4H-carborundum, Cd_Si, 4H polytype, Si(h) site, q = -2, no phonon-carrier scattering, defect concentration 1×10²⁰ cm⁻³, directionally averaged | HSE06 (partly with r²SCAN force constants) + T-matrix and Boltzmann transport (remark: the same calculation in r2SCAN missed its lab check on dopants that give free carriers; from a small supercell, whose images affect the defect strongly) | κ_lat at 300 K with the defects modeled as pure mass disorder 182 W/m·K